{"compound": "PtBe12", "space_group": "I4/mmm, #139", "method": "r²SCAN", "E_form [eV/atom]": -0.09}